Calculated properties

Within N12, Mg6STe3Se2 (C2/m) is found to have an average volume per atom of 22.2 A^3/atom.
Within PBEsol, a substitutional Au impurity at the Cu site (Au_Cu) in CaMgCu (P4/nmm) (with 12.5% gold) is found to have a mean density of states in a window of roughly ±0.4 eV centred on EF of 0.579 states/eV per atom.
Within HISS, Ni₈N (111) (Fm3̄m) (thickness t = 16.4 Å) is found to have a calculated band gap of 0.00 eV.
NiNbO₄ (001) (C2/m) (thickness t = 12.2 Å) was studied in r²SCAN, where its surface formation energy equals 0.53 J/m2.
Within HSE06, IrNi₂RuCu₂ (C2/m) is found to have an enthalpy of formation of 0.20 eV atom⁻¹.
Hf₄ZrCo₅ (110) (P4/mmm) (thickness t = 4.4 Å) was studied in r²SCAN, where its degree of spin polarisation around EF equals -20.77 %.
A neutral As vacancy defect (Vac_As) (next to 3 Mg and 6 Ru) in MgRuAs (P6̄2m) (54 atoms per supercell, pure elements as reference) was studied in HSE06 (remark: doubtful: it includes the strain energy of another functional's geometry), where its formation enthalpy equals 3.38 eV.
Within r²SCAN, PdAuAgIn (I4̄m2) is found to have a compression modulus of 129 GPa.
A neutral In vacancy defect (Vac_In) (site 6 of 6) in In₆N₅As (P3m1) (36 atoms per supercell, pure elements as reference) was studied in PBEsol, where its formation enthalpy equals 4.80 eV.
Sn3Cd2S5 (C2/m) was studied in PBEsol, where its enthalpy of formation equals -0.47 eV atom⁻¹.
A neutral Se vacancy defect (Vac_Se) (site 4 of 6) in Ag₃In₂GaSe₆ (C2) (24-site supercell) was studied in HSE06, where its calculated largest energy gap near the Fermi level equals 1.643 eV and its calculated HOMO-LUMO gap equals 1.643 eV.
Within r²SCAN, a substitutional Ni impurity at the Ag site (Ni_Ag) in BaAgSb (P6₃/mmc) (substituted fraction x = 1/8) (remark: doubtful: the moment doesn't fit the electron count, so bands are partly filled on this k-mesh) is found to have a total spin moment per cell of 0.556 μB and a maximum local spin moment of 0.403 μB.
Within HSE06, Mn₄AlC₂As (112̄0) (P6̄m2) (thickness t = 4.4 Å) (remark: doubtful) is found to have a vacuum work function of 4.45 eV.
Within HSE03, Ta3TiC3Si (Cm) is found to have a calculated band gap of 0.00 eV.
Ni₄CuSe₈ (001) (F4̄3m) (thickness t = 9.9 Å) was studied in vdW-DF3-opt2 (remark: doubtful: it includes the strain energy of another functional's geometry), where its surface formation energy equals 0.46 J/m2.
Within PBEsol, a film with its surfaces parallel to the (100) planes of SrCuZnGe₂ (~9 Å thick, indexed on the ordered crystal's axes) is found to have a mean density of states in a window of roughly ±0.2 eV centred on EF of 0.479 states/eV per atom.
La₃Ni₂Ge₂ (100) (Immm) (thickness t = 10.6 Å) was studied in PBEsol, where its surface formation energy equals 1.18 J/m2.
Neutral antisite Mn on the Zr sublattice (Mn_Zr) in Sc₃Zr₃MnSb₂ (P6̄2m) (27-site supercell) was studied in r²SCAN, where its mean density of states in a window of roughly ±0.4 eV centred on EF equals 0.747 states/eV per atom, its degree of spin polarisation around EF equals 25.67 %, its total spin moment per cell equals 8.664 μB and its maximum local spin moment equals 4.078 μB.
Ti₂C (Pnma) was studied in r²SCAN, where its mean density of states in a window of roughly ±0.4 eV centred on EF equals 0.640 states/eV per atom.
A substitutional I impurity at the Te site (I_Te) in Y₄As₃Te (P6₃/mmc) (substituted fraction x = 1/6) was studied in PBEsol, where its mean density of states in a window of roughly ±0.4 eV centred on EF equals 0.279 states/eV per atom.
A (100) film of ScIn4N5 (about 7 Å thick ({310} on the underlying cubic axes), with Al for the outermost In) was studied in HSE06, where its calculated band gap equals 1.05 eV.
Al₅PSb₂As₂ (Cm) was studied in WC, where its CBM effective mass equals 0.34 m0.
CaBi₂O₄ (001) (C2/m) (thickness t = 12.2 Å) was studied in PBEsol, where its surface formation energy equals 0.25 J/m2.
V₄W₃Cr (110) (P4/mmm) (thickness t = 4.3 Å) was studied in PBEsol, where its surface formation energy equals 3.21 J/m2.